Calculated properties

PBE run on V2CN [P4/mmm], W substituting for V (next to 4 C and 2 N), 1 in 16 finished: energy of substitution = 1.56 eV
r²SCAN+SOC run on TaNbC2 [P-6m2], W substituting for Nb, 1 in 9 (remark: doubtful: it includes the strain energy of another functional's geometry) finished: energy of substitution = 0.25 eV